Calculated properties

compound & method & remark & result \\
\hline
P4/mbm YB4(100) on Pnnm Bi2O2S(021) & r2SCAN+rVV10 & this method failed a lab check: work of separation & work of interfacial separation 2.32 J m⁻² \\
TaRu(110)/Ag$_2$ZnSiO$_4$(010) interface & r2SCAN+rVV10 & - & shortest interatomic distance across the interface 1.89 Å; potential step due to the interface dipole -0.26 eV \\